DFT results

According to DFT (PBEsol), Sn diffusion along the symmetrical [1-10] tilt boundary (Σ = 3, (112) boundary plane) in body-centred cubic Mo (remark: the same calculation in r2SCAN missed its lab check) has an energy of the substitutional Sn above the most stable state of Sn there of 0.00 eV and an energy of the pair of substitutional Sn and a vacancy on Mo sites above the most stable state of Sn there of 2.11 eV.